First-principles data

IrSi (space group Pnma), MnP-type phase, lattice parameters b < a < c, shear deformation in the (001)[010] system with relaxation of the other stresses by r²SCAN => volume change (at 14% shear strain) -0.1 %, volume change (at 17.5% shear strain) -0.4 %
reaction Hf(CpH)Cl2* → HfCl2* + CpH* on Hf/N-terminated HfN(100) by rev-vdW-DF2 (remark: this method missed its lab check; only an estimate, as no saddle converged) => activation barrier from the adsorbed reactant 1.02 eV
amorphous Ga-Zn oxide (Ga:Zn = 1:2), Ga atom (bonded to 4 O; 2.80 Å from the defect) at interstitial H (charge -1; as a hydroxyl; nearest metals Ga at 2.4 Å, Ga at 2.5 Å, Zn at 2.8 Å, Ga at 2.8 Å and Zn at 3.3 Å) by HSE06 on r²SCAN geometries (remark: such values missed their lab check; a learned potential made the glass; it may ionize in a larger cell; metals trap two of the electrons, and in HSE06 such forms are almost never as stable as charge +1; includes a lasting rearrangement of the glass) => quadrupole coupling C_Q of ⁷¹Ga -20.1 MHz
ML ZrSe2 atop polar ML CuBiP2Se6, ZrSe2(√3×√3)/polar layer(1×1), interlayer twist 30°, polar layer strained to commensurability, its Cu-free face at the interface, its dipole away from the interface by r²SCAN+rVV10 (remark: not checked against measurements) => valence band maximum relative to the vacuum above (at Γ in the supercell's folded zone) -6.016 eV, share of the valence band maximum on layer 1 from the bottom 2 %, share of the valence band maximum on layer 2 from the bottom 98 %, conduction band minimum relative to the vacuum above (at M in the supercell's folded zone) -5.164 eV, share of the conduction band minimum on layer 1 from the bottom 2 %, share of the conduction band minimum on layer 2 from the bottom 98 %
H-elimination step cyclo[CCHCH2CHCHCHCHCH]* → cyclo[CCCH2CHCHCHCHCH]* + H* on an Rh(100) slab by rev-vdW-DF2 => C-H distance in the transition state (breaking bond) 1.56 Å, magnitude of the transition state's imaginary frequency (rigid slab) 777 cm-1, net Bader charge on the adsorbate in the transition state -0.44 e, zero-point correction to the forward barrier -0.15 eV
pristine Au(111), ordered monolayer of the alcohol C4H10O (R-OH → RO* + ½ H2, R = butyl), Γ = 4.58 molecules nm⁻², 1/cell by BEEF-vdW on rev-vdW-DF2 geometries (remark: not checked against measurements; without the herringbone reconstruction) => reaction energy per molecule (from the uncoated surface and the gas, negative if favourable) 0.88 eV, work function of the uncoated surface 5.34 eV
GaN, Ga-site Ir (Ir_Ga), ground-state structure at each charge state q by HSE (remark: a doubtful electronic state; not checked against measurements) => transition level above the valence band top at a hydrostatic volume change of -1.5% (+2/+1) 1.350 eV, transition level above the valence band top at a hydrostatic volume change of +1.5% (+2/+1) 1.388 eV, transition level above the valence band top at +2% biaxial strain in the (001) plane (+2/+1) 1.265 eV, transition level above the valence band top at -1% strain under uniaxial stress along [100] in the most favourable orientation (+2/+1) 1.283 eV, transition level above the valence band top at +1% strain under uniaxial stress along [100] in the most favourable orientation (+2/+1) 1.296 eV
4H-SiC (space group P63mc), complex of a C self-interstitial and Si-site vanadium, 4H polytype, charge +2, Cs symmetry, local vibrational mode: the highest of 3 found about its light atoms by RPBE at r²SCAN's lattice (remark: further local modes may be missing) => harmonic wavenumber 1289 cm-1
amorphous gallium zinc oxide with an atomic Ga:Zn ratio of 1:1, O atom (bonded to 2 Ga and 1 Zn; 3.69 Å from the defect) at interstitial H (charge -1; as H on metal; nearest metals Zn at 1.6 Å, Ga at 1.8 Å, Zn at 2.4 Å, Ga at 3.0 Å and Zn at 3.1 Å) by LAK on r²SCAN geometries (remark: such values missed their lab check; a learned potential made the glass; usually not the lowest form at this charge; the sign means little, as η is near 1) => quadrupole coupling C_Q of ¹⁷O 3.64 MHz
an extra K atom in amorphous Sc2O3, Fermi level at mid-gap by DD-PBE0 on r²SCAN geometries (remark: not checked against measurements; a learned potential made the glass) => most stable charge state 1 e
CH2F2 adsorbate on a bare m-HfO2(-111) slab, molecularly adsorbed at 0.76 per nm² by r²SCAN+rVV10 => deformation energy of the surface 0.11 eV, deformation energy of the adsorbate 0.04 eV, interaction energy of the deformed adsorbate and surface -1.03 eV, nonlocal dispersion term of the adsorption energy -0.25 eV, zero-point energy change on adsorption 0.05 eV, highest harmonic wavenumber of the adsorbate 3159 cm-1
low-cristobalite SiO2(101) (single-silanol coverage: 4.9 nm⁻²), band of the symmetric Si-C stretch of CH3 bonded to Si (mixed with the symmetric Si-O stretch of O bonded to two Si; one mode per cell) at the reacting site before the step O-SiMe3* + ZrCl4 → O-ZrCl3* + SiMe3Cl (earlier: SiMe3(NMe2) binds at O-H and loses NMe2 as HNMe2), in-plane cell area of 1.6 nm² by GGA-PBEsol => mean length of the stretching bonds 1.864 Å
Si, Ta at an interstitial site (Ta_i), defect charge +2, spin moment 3 μ_B, concentration 1·10²⁰ cm⁻³, neglecting scattering by free electrons and holes by HSE06 (partly with r²SCAN force constants) + T-matrix and Boltzmann transport (remark: the same calculation in r2SCAN missed its lab check on dopants that give free carriers; leaves out scattering by the defect's spin or reorientation) => lattice thermal conductivity at 300 K (free paths limited by boundaries to 20 nm) 11.1 W/(m K), lattice thermal conductivity at 300 K (free paths limited by boundaries to 100 nm) 18.3 W/(m K), lattice thermal conductivity at 300 K (free paths limited by boundaries to 1000 nm) 25.5 W/(m K)
beta-Si3N4 (space group P63/m), interstitial Ir, charge 0, spin 1/2, about C1 symmetry, nucleus: Si with 4 N at 1.73 to 1.75 Å, 3.18 Å from the atom with the most spin by HSE (remark: the isotropic part lacks core polarization) => principal ²⁹Si hyperfine value (smallest in size) 0.90 MHz, principal ²⁹Si hyperfine value (middle in size) 2.23 MHz, principal ²⁹Si hyperfine value (largest in size) 2.37 MHz
gas-phase conversion of GaF3 to Ga(SiCl3)F2 via silylation by SiHCl3 with release of HF by PBE0-D3(BJ)//ωB97X-D3(BJ) (remark: not checked against measurements) => activation enthalpy at 298 K (from separated reactants, singlet path) 111.3 kJ/mol
zinc blende GeSi, Ge-site Li (Li_Ge) by HSE (remark: not converged with the cell's size; may be too deep; a charge may not be stable; a less sure level) => transition level above valence band (+1/0) 0.24 eV, transition level below conduction band (+1/0) 0.86 eV
Ru(0001), with a quarter layer of O in hcp hollows (2×2), band of the C-H stretch of CH2 bonded to C and two Ru (the higher in wavenumber of 2 such; one mode per cell) at the reacting site after the step ZnEt2 → ZnEt* + Et*, 1.0 nm² cell by GGA-PBEsol (remark: the product may have lower forms) => mean length of the stretching bonds 1.107 Å
amorphous In-Ga-Zn oxide (In:Ga:Zn = 3:2:1), O atom (neighbours In at 2.16 Å (which has 5 O), In at 2.17 Å (6 O), In at 2.28 Å (4 O), In at 2.59 Å (5 O); 3.4 Å from the defect) at an O vacancy (charge 0; the missing O was bonded to 2 In and 2 Ga; nearest metals In at 2.1 Å, In at 2.1 Å, Ga at 2.1 Å, Ga at 2.4 Å and In at 3.5 Å), 1 eV broadening, energy scale calibrated to ZnO's measured peak by LAK with a full core hole on r²SCAN geometries (remark: not checked against measurements; a learned potential made the glass) => peak cross-section of the O K-edge absorption (1st of 3 peaks) 0.68 Mb, peak cross-section of the O K-edge absorption (2nd of 3 peaks) 0.92 Mb, peak cross-section of the O K-edge absorption (3rd of 3 peaks) 0.34 Mb
wurtzite ZnS alloyed with Mg at 41.7% of the cation sites, zero pressure, one Zn28Mg20S48 SQS, single-domain state by HSE (remark: not checked against measurements) => piezoelectric constant d33 5.0 pm/V, piezoelectric constant d31 -2.6 pm/V, piezoelectric constant d15 -6.1 pm/V, piezoelectric constant d33,f of a clamped film (along c) 3.09 pm/V
HfO2 on GaN(0001), Hf atom (bonded to 4 O at 2.07 to 2.12 Å and 3 N at 2.42 to 2.61 Å; 2.6 Å from the defect's centre; 0.8 Å into the amorphous HfO2 from the interface at the N face (000-1) of GaN) at an N dangling bond (backed by three Ga) (charge -1; 0.9 Å into the GaN from the interface at the N face (000-1) of GaN) in a stack by PBEsol ΔSCF on HSE06 geometries (remark: atoms' shifts narrowly missed their lab check; one small model of the interface; the frozen core made Hf's shifts 21% too large in test molecules) => core-level Hf 4f binding-energy shift (relative to the same atom without the defect) -0.16 eV, initial-state part of the Hf 4f shift (relative to the same atom without the defect) -0.14 eV, final-state (screening) part of the Hf 4f shift (relative to the same atom without the defect) -0.02 eV
monoclinic ZrO2 (space group P21/c), O-site C (C_O), O site with 3 Zr ligands, mean bond length 2.09 Å, net spin moment 2 μB when the charge is +2 and 1 μB when it is +1, metastable geometry at charge +1 by DD-r²SCAN (remark: one charge is never the lowest (negative U); the spin is unsure; such values missed their lab check) => emission width at 0 K (electron capture at charge +2) 0.54 eV
A-La2O3, La-site Fe (Fe_La), charge +3, spin 2, about C1 symmetry, nucleus: O with 1 Fe at 1.70 Å and 3 La at 2.65 to 2.94 Å, 1.7 Å from the atom with the most spin by PBEsol on HSE06 geometries (remark: this charge is never the stable one; a lower, rearranged state exists; not a gapped ground state in this method) => isotropic ¹⁷O hyperfine coupling a -5.81 MHz, axial ¹⁷O hyperfine coupling b (A∥ = a + 2b) 6.99 MHz, quadrupole coupling eQVzz/h of ¹⁷O -5.01 MHz, net spin on the atom (in its Voronoi cell) 0.254 electrons
transition state of the gas-phase reaction MoH2Cp2 + Si(NH2)(OSiH3)3 → MoH(NH2)Cp2 + SiH(OSiH3)3, singlet path; second reactant: a molecular model of an amino group on oxide; surface modeled: silicon oxynitride by ωB97X-D3(BJ) => magnitude of the imaginary frequency 136 cm-1, Mo-Si distance (additional bond between the two reactants) 3.00 Å, Mo-Si Mayer bond order (additional bond between the two reactants) 0.22, total Hirshfeld charge on the first reactant's atoms 0.31 e
dissociative ionization of gaseous MoF5(NiPr2) into MoF4(NiPr2) + F⁺ + 2 e⁻ by electron impact by ωB97M-V//ωB97X-D3(BJ) (remark: not checked against measurements) => thermochemical threshold energy at 0 K 20.59 eV